First-principles data

crystal	space group	system	method	remark	surface energy σ [J/m²]
B2 YbIr(110) slab	-	thickness t = 11.6 Å	PET-OMat-S (machine-learned potential)	-	1.41
ZrNiSi(001) slab	I4/mmm	thickness t = 12.9 Å	vdW-DF-C09	doubtful: it includes the strain energy of another functional's geometry	2.26
SrMg2O3	Immm	(100) surface, 8.3 Å film	r²SCAN+D3(BJ)-ATM	-	1.72
Ti2CoGa(110) slab	P4/mmm	thickness t = 5.9 Å	PBEsol	-	1.84
CdSnWO6(100) slab	P4_2nm	thickness t = 4.8 Å	r²SCAN+rVV10	-	1.14
CaCu9Cd2(100) slab	P4/mbm	thickness t = 8.3 Å	LDA	doubtful: it includes the strain energy of another functional's geometry	1.93
Co2NiCu(11-20) slab	P3m1	thickness t = 7.4 Å	vdW-DF-C09	doubtful: it includes the strain energy of another functional's geometry	3.21
SrMn2F6(10-11) slab	P-31m	thickness t = 3.5 Å	PET-OMat-S (machine-learned potential)	-	0.44
Nb5Cr4Fe(101) slab	P4/mmm	thickness t = 6.0 Å	r²SCAN+rVV10	-	2.76
Ca2AlSi(010) slab	Amm2	thickness t = 19.9 Å	SG4	doubtful: it includes the strain energy of another functional's geometry	0.99
YNi4P2	P42/mnm	(001) surface, 7.1 Å film	r²SCAN	-	1.89
CdHgSSe(100) slab	Pmn2_1	thickness t = 6.3 Å	PBEsol	-	0.27
Y2Pt2Bi(100) slab	P4/mbm	thickness t = 15.8 Å	HSE03+SOC	doubtful: it includes the strain energy of another functional's geometry	1.19
PdCuIn4(100) slab	I422	thickness t = 9.9 Å	HSE06	doubtful: it includes the strain energy of another functional's geometry	0.78
MgLaNiAl	Cmc21	(110) surface, 4.0 Å film	HSE06	doubtful: it includes the strain energy of another functional's geometry	1.12
Zn3STe2	Imm2	(010) surface, 12.4 Å film	HSE06	-	0.25
Ta5Cu(110) slab	C2/m	thickness t = 9.6 Å	SevenNet-l3i5 (machine-learned potential)	-	2.32
ScZr4Ru5(110) slab	P4/mmm	thickness t = 4.6 Å	PET-MAD-S 1.6 (machine-learned potential)	-	2.24
ordered Zr0.5Ti0.5Si2(100) slab	Pmma	thickness t = 5.4 Å	r²SCAN+D3(BJ)	-	2.06
ordered Mg0.5Cd0.5Te(110) slab	Pmc2_1	thickness t = 15.8 Å	PBEsol	-	0.29
Ta2PtPd4(100) slab	C2/m	thickness t = 8.9 Å	r²SCAN	-	2.24
Pb2Sn2SeTe3	C2/m	(100) surface, 21.8 Å film	r²SCAN+rVV10+SOC	doubtful: it includes the strain energy of another functional's geometry	0.50
YRuRhSn(110) slab	F-43m	thickness t = 9.2 Å	PET-MAD-S 1.6 (machine-learned potential)	-	1.44
MgNi4P2	R-3m	(11-20) surface, 5.6 Å film	PBEsol	-	1.57
NbNi4Al5(110) slab	P4/mmm	thickness t = 8.1 Å	MACE-MPA-0 (machine-learned potential)	-	1.65
Pt7Ag5(100) slab	P2/m	thickness t = 11.9 Å	EAM (force field)	-	2.11
Ba4InO	I41/a	(001) surface, 18.0 Å film	PBEsol	-	0.37
CaIrIn2(001) slab	Cmcm	thickness t = 8.0 Å	GAM	doubtful: it includes the strain energy of another functional's geometry	0.78
WMoPt4	P4/mmm	(110) surface, 3.9 Å film	EAM (force field)	-	2.33
LaCuIn	P-62m	(10-10) surface, 19.3 Å film	AM05	doubtful: it includes the strain energy of another functional's geometry	1.28
Ag2S3(100) slab	Fdd2	thickness t = 12.0 Å	PBEsol	-	0.46
HfTi5In6(001) slab	Immm	thickness t = 6.3 Å	HSE06	doubtful: it includes the strain energy of another functional's geometry	1.51